According to HSE06, rhombohedral B3 Ba3 Ca1 K1 N6 in R-3m, rhombohedral has a calculated band gap of 3.54 eV.

According to a learned potential, on a structure that the potential relaxed and DFT didn't, orthorhombic N4 Sc1 Ti5 in Pmmm, orthorhombic has a volume by a learned potential, on a structure that it relaxed and DFT didn't of 11.70 Å³ per atom, a formation energy by a learned potential, on a structure that it relaxed and DFT didn't of -1.561 eV per atom and an energy above rivals by a learned potential, on a structure that it relaxed and DFT didn't of 35 meV per atom.